Sc5Co2Au (space group Fmmm), Va_Co (q = 0) (site 2 of 2), 32-atom cell
functional: HISS
density of states within about 0.4 eV of the Fermi energy: 0.617 states/eV per atom

IrCo6Ni (space group P-6m2)
functional: DFT-PBEsol
density of states within about 0.4 eV of the Fermi energy: 1.090 states/eV per atom
spin polarization around the Fermi energy: -23.37 %
largest single-site spin moment (m_max): 1.623 μ_B